DFT results

## Ba4Zn4Ge19 [I-42m], (111) surface
r2SCAN meta-GGA results
surface energy: 0.7 J/m2